First-principles data

| compound | case | method | remark | nearest-neighbor Ti–As distance (4 As atoms) [Å] |
|---|---|---|---|---|
| gallium arsenide GaAs | substitutional Ti on the Ga site (Ti_Ga), defect charge -1, spin magnetic moment 2 μB | DFT (PBEsol) | from a small supercell, whose images affect the defect strongly | 2.48 |